Calculated properties

Calculations on an O atom (bonded to 1 Ga and 2 Zn at 1.80 to 1.97 Å) in amorphous InGaZnO_x (In/Ga/Zn molar ratio 1/2/1) (defect-free, quenched sample 2) with HSE06 on r²SCAN geometries (remark: such values missed their lab check; a learned potential made the glass; the sign means little, as η is near 1) yield a ¹⁷O quadrupole coupling constant (C_Q) of -4.30 MHz.